Computed values

Zn3O2S (space group Imm2), (100) surface, 6.9 Å film
functional: PBE+D3+U
remark: doubtful: it includes the strain energy of another functional's geometry
surface energy: 0.8 J/m2

hexagonal titanium monoaluminide (space group P-6m2), (11-20) surface plane, 8.5 Å film
functional: DFT-PBEsol
surface energy: 1.7 J/m2

tetragonal Cs2TiBrICl4 (space group I4mm), (100) surface plane, 7.4 Å film
functional: DFT (LDA)
surface energy: 0.2 J/m2

tetragonal KFe2As2 (space group I4/mmm), (101) surface plane, 7.1 Å film
functional: AM05
remark: doubtful: it includes the strain energy of another functional's geometry
surface energy: 1.0 J/m2